Ta2C (P-3m1, #164), solute Pd atoms, chemical-potential range limited by precipitation of the pure elements or by vacancies forming spontaneously, without other compounds as competing phases by RPBE on r²SCAN geometries (remark: the same calculation in r2SCAN missed its lab check) => Ta-rich equilibrium activation enthalpy of diffusion via V_Ta, with its most stable site as the zero of energy 7.50 eV, activation energy for Ta-vacancy-mediated diffusion at equilibrium under C-rich conditions, referenced to the most stable site 6.51 eV